First-principles data

According to HSE, the (001) surface of InSn2 (I4/mmm) (14.7 Å film) (remark: doubtful: it includes the strain energy of another functional's geometry) has a surface energy γ of 0.39 J/m2.
At the GGA-PBEsol level, rhombohedral BiHgAs(11-20) surface (R3m, rhombohedral) (4.0 Å film) shows a surface energy γ of 0.36 J/m2.
According to r²SCAN, tetragonal PtIr(100) surface (P4/nmm, tetragonal) (5.5 Å film) has a surface energy γ of 2.23 J/m2.
According to r²SCAN, hexagonal HfN(10-10) surface (P6_3/mmc, hexagonal) (8.1 Å film) has a surface energy γ of 2.20 J/m2.
According to SOGGA, trigonal NiPdCo4(11-20) surface (P3m1, trigonal) (7.6 Å film) (remark: doubtful: it includes the strain energy of another functional's geometry) has a surface energy γ of 2.63 J/m2.
At the SevenNet-0 (machine-learned potential) level, orthorhombic Ag3SeF2(010) surface (Immm, orthorhombic) (7.7 Å film) shows a surface energy γ of 0.26 J/m2.
At the MS-B86bl level, tetragonal AlRu2Si(110) surface (P4/mmm, tetragonal) (4.1 Å film) (remark: doubtful: it includes the strain energy of another functional's geometry) shows a surface energy γ of 2.49 J/m2.
According to HISS, the (11-20) surface of InSiO3 (P-31m) (7.1 Å film) (remark: doubtful: it includes the strain energy of another functional's geometry) has a surface energy γ of 1.07 J/m2.
At the optB88-vdW level, the (110) surface of ScHfZnIn (P4mm) (4.5 Å film) (remark: doubtful: it includes the strain energy of another functional's geometry) shows a surface energy γ of 1.51 J/m2.
According to HSE, orthorhombic WNb(010) surface (Cmmm, orthorhombic) (9.1 Å film) (remark: doubtful: it includes the strain energy of another functional's geometry) has a surface energy γ of 2.92 J/m2.
At the r²SCAN level, monoclinic Cu5Ni4Co(110) surface (C2/m, monoclinic) (10.1 Å film) shows a surface energy γ of 2.24 J/m2.
At the EAM (force field) level, trigonal NiPdCo6(11-20) surface (P3m1, trigonal) (6.3 Å film) shows a surface energy γ of 2.07 J/m2.
At the r²SCAN+D3(BJ)-ATM level, the (001) surface of Ti6C2O (P42/mnm) (9.2 Å film) shows a surface energy γ of 3.54 J/m2.
At the r²SCAN+SOC level, the (11-20) surface of BaLaAl2Ge2 (P-3m1) (6.4 Å film) (remark: doubtful: it includes the strain energy of another functional's geometry) shows a surface energy γ of 0.91 J/m2.
According to r²SCAN, the (10-10) surface of MgLaAu4Zn2 (R-3m) (5.1 Å film) has a surface energy γ of 0.92 J/m2.
At the SCAN+rVV10 level, the (100) surface of CaPdBN (P4/nmm) (13.1 Å film) (remark: doubtful: it includes the strain energy of another functional's geometry) shows a surface energy γ of 1.55 J/m2.
According to CHGNet 0.3.0 (machine-learned potential), the (100) surface of BaCrO4 (Pnma) (9.0 Å film) has a surface energy γ of 0.30 J/m2.
At the GGA-PBEsol level, α-CrSr2O4(001) surface (I4/mmm, tetragonal) (18.8 Å film) shows a surface energy γ of 0.65 J/m2.
At the HSE level, the (11-20) surface of ZrTa2WC4 (R3m) (7.9 Å film) (remark: doubtful: it includes the strain energy of another functional's geometry) shows a surface energy γ of 3.26 J/m2.
At the PET-MAD-S 1.6 (machine-learned potential) level, the (110) surface of Pt4Pd5Zn (Pmmm) (9.0 Å film) shows a surface energy γ of 1.58 J/m2.
At the PET-OMAD-S (machine-learned potential) level, monoclinic V2Ta2C3(001) surface (C2/m, monoclinic) (10.0 Å film) shows a surface energy γ of 2.32 J/m2.
At the vdW-DF-cx level, orthorhombic Ni2Ti2GeSi(010) surface (Pmc2_1, orthorhombic) (14.0 Å film) (remark: doubtful: it includes the strain energy of another functional's geometry) shows a surface energy γ of 2.74 J/m2.
At the GGA-PBEsol level, the (10-10) surface of PdRuF6 (R-3) (4.3 Å film) shows a surface energy γ of 0.26 J/m2.
According to PET-MAD-S 1.6 (machine-learned potential), the (100) surface of RaAg2SnSe4 (I222) (10.5 Å film) (remark: doubtful: the cells may differ in a second way, such as a distortion that only some of them made, so their differences needn't come from the stated change) has a surface energy γ of 0.39 J/m2.
According to GGA-PBEsol, the (010) surface of Ag2Te3S (Cc) (12.0 Å film) has a surface energy γ of 0.36 J/m2.
According to GGA-PBEsol, the (10-10) surface of HfMoAs (P-62m) (12.2 Å film) has a surface energy γ of 2.26 J/m2.
According to PET-OMAD-S (machine-learned potential), tetragonal BiSrLi(100) surface (P4/nmm, tetragonal) (4.8 Å film) has a surface energy γ of 0.61 J/m2.
At the HSE level, the (001) surface of NbCuTe2 (P21/m) (13.8 Å film) (remark: doubtful: it includes the strain energy of another functional's geometry) shows a surface energy γ of 0.45 J/m2.
At the SevenNet-0 (machine-learned potential) level, the (110) surface of FeCo2Pt3Ni2 (P4mm) (9.4 Å film) shows a surface energy γ of 1.82 J/m2.
At the r²SCAN level, the (100) surface of Au5BiS4 (P-1) (12.1 Å film) shows a surface energy γ of 0.26 J/m2.
According to HISS+SOC, trigonal Mo4W3Nb2(0001) surface (P-3m1, trigonal) (16.6 Å film) (remark: doubtful: it includes the strain energy of another functional's geometry) has a surface energy γ of 3.95 J/m2.
According to PET-OMat-S (machine-learned potential), the (0001) surface of Sc2Te3 (R-3c) (9.9 Å film) has a surface energy γ of -0.01 J/m2.